DFT results

## CsRb2MgBr5 in Immm, -1.5% biaxial strain in the (100) plane
PBEsol results
static dielectric constant: 7.1